Simulation summary

Formula & Space group & Method & Result \\
\hline
Ta$_{4}$NbW$_{4}$ & I4/mmm & DFT (r2SCAN) & unscreened plasma energy of the conduction electrons 6.56 eV; minimum unscreened ħω_p over polarizations 6.12 eV; lowest volume plasmon energy E$_{p}$ 23.74 eV; −ε$_{1}$/ε$_{2}$ at 633 nm 0.06; total solar absorptance of an opaque surface 35 %; visible light transmittance of a 10 nm film 23 % \\
Ti$_{2}$Ta$_{3}$Al$_{3}$ & Pmmm & DFT (r2SCAN) & unscreened plasma energy of the conduction electrons 3.49 eV; minimum unscreened ħω_p over polarizations 3.32 eV; lowest volume plasmon energy E$_{p}$ 18.47 eV; −ε$_{1}$/ε$_{2}$ at 633 nm 0.12; total solar absorptance of an opaque surface 40 %; visible light transmittance of a 10 nm film 23 % \\
La$_{6}$RuAu$_{5}$ & Immm & DFT (r2SCAN) & unscreened plasma energy of the conduction electrons 3.55 eV; minimum unscreened ħω_p over polarizations 3.34 eV; lowest volume plasmon energy E$_{p}$ 10.85 eV; −ε$_{1}$/ε$_{2}$ at 633 nm 0.15; total solar absorptance of an opaque surface 39 %; visible light transmittance of a 10 nm film 27 % \\
Ba$_{3}$Sr$_{2}$Au$_{4}$ & C2/m & DFT (r2SCAN) & unscreened plasma energy of the conduction electrons 2.56 eV; minimum unscreened ħω_p over polarizations 2.42 eV; lowest volume plasmon energy E$_{p}$ 3.11 eV; energy width of the transparent range above the plasmon 0.49 eV; −ε$_{1}$/ε$_{2}$ at 633 nm 1.1; total solar absorptance of an opaque surface 36 % \\
Y$_{4}$Sc$_{3}$S$_{8}$ & C2/m & DFT (r2SCAN) & unscreened plasma energy of the conduction electrons 4.35 eV; minimum unscreened ħω_p over polarizations 4.24 eV; lowest volume plasmon energy E$_{p}$ 2.24 eV; energy width of the transparent range above the plasmon 1.02 eV; −ε$_{1}$/ε$_{2}$ at 633 nm 1.2; total solar absorptance of an opaque surface 42 % \\
LaNi$_{3}$Sn$_{2}$ & P-62m & DFT (r2SCAN) & unscreened plasma energy of the conduction electrons 2.49 eV; minimum unscreened ħω_p over polarizations 1.68 eV; lowest volume plasmon energy E$_{p}$ 13.80 eV; −ε$_{1}$/ε$_{2}$ at 633 nm 0.12; total solar absorptance of an opaque surface 45 %; visible light transmittance of a 10 nm film 31 % \\
SrPd$_{6}$SiAs$_{3}$ & P-6m2 & DFT (r2SCAN) & unscreened plasma energy of the conduction electrons 3.32 eV; minimum unscreened ħω_p over polarizations 3.26 eV; lowest volume plasmon energy E$_{p}$ 16.01 eV; −ε$_{1}$/ε$_{2}$ at 633 nm 0.37; total solar absorptance of an opaque surface 40 %; visible light transmittance of a 10 nm film 33 % \\
Sm$_{2}$Mn$_{3}$Cu$_{9}$P$_{7}$ & P-6 & DFT (r2SCAN) & unscreened plasma energy of the conduction electrons 1.15 eV; minimum unscreened ħω_p over polarizations 0.83 eV; lowest volume plasmon energy E$_{p}$ 17.37 eV; total solar absorptance of an opaque surface 51 %; visible light transmittance of a 10 nm film 22 %; spectral width of the hyperbolic regime 0.00 eV \\
Y$_{2}$RhCu & Amm2 & DFT (r2SCAN) & unscreened plasma energy of the conduction electrons 4.20 eV; minimum unscreened ħω_p over polarizations 3.39 eV; lowest volume plasmon energy E$_{p}$ 11.99 eV; −ε$_{1}$/ε$_{2}$ at 633 nm 0.12; total solar absorptance of an opaque surface 41 %; visible light transmittance of a 10 nm film 27 % \\
Ga (gallium) & Cmce & DFT (r2SCAN) & unscreened plasma energy of the conduction electrons 5.73 eV; minimum unscreened ħω_p over polarizations 2.79 eV; lowest volume plasmon energy E$_{p}$ 13.83 eV; total solar absorptance of an opaque surface 32 %; visible light transmittance of a 10 nm film 8 %; spectral width of the hyperbolic regime 0.42 eV \\
HfZrZn & I4mm & DFT (r2SCAN) & unscreened plasma energy of the conduction electrons 4.07 eV; minimum unscreened ħω_p over polarizations 3.15 eV; lowest volume plasmon energy E$_{p}$ 15.69 eV; total solar absorptance of an opaque surface 45 %; visible light transmittance of a 10 nm film 19 %; spectral width of the hyperbolic regime 0.00 eV \\
La$_{3}$Mg$_{7}$In$_{2}$ & R-3m & DFT (r2SCAN) & unscreened plasma energy of the conduction electrons 3.02 eV; minimum unscreened ħω_p over polarizations 2.92 eV; lowest volume plasmon energy E$_{p}$ 10.79 eV; −ε$_{1}$/ε$_{2}$ at 633 nm 0.64; total solar absorptance of an opaque surface 34 %; visible light transmittance of a 10 nm film 25 % \\
Sc$_{6}$Pb$_{5}$ & Ibam & DFT (r2SCAN) & unscreened plasma energy of the conduction electrons 1.68 eV; minimum unscreened ħω_p over polarizations 1.42 eV; lowest volume plasmon energy E$_{p}$ 13.50 eV; total solar absorptance of an opaque surface 47 %; visible light transmittance of a 10 nm film 24 %; spectral width of the hyperbolic regime 0.00 eV \\
HfZrMnRu & P4mm & DFT (r2SCAN) & unscreened plasma energy of the conduction electrons 4.67 eV; minimum unscreened ħω_p over polarizations 4.61 eV; lowest volume plasmon energy E$_{p}$ 16.17 eV; total solar absorptance of an opaque surface 44 %; visible light transmittance of a 10 nm film 25 %; spectral width of the hyperbolic regime 0.00 eV \\
ScRuIrGa & F-43m & DFT (r2SCAN) & unscreened plasma energy of the conduction electrons 4.82 eV; lowest volume plasmon energy E$_{p}$ 15.03 eV; total solar absorptance of an opaque surface 47 %; visible light transmittance of a 10 nm film 26 %; average interband ε₂ between 800 and 2500 nm 23 \\
Zr$_{6}$AlTe$_{2}$ & P-62m & DFT (r2SCAN) & unscreened plasma energy of the conduction electrons 1.99 eV; minimum unscreened ħω_p over polarizations 1.78 eV; lowest volume plasmon energy E$_{p}$ 17.56 eV; −ε$_{1}$/ε$_{2}$ at 633 nm 0.25; total solar absorptance of an opaque surface 43 %; visible light transmittance of a 10 nm film 27 % \\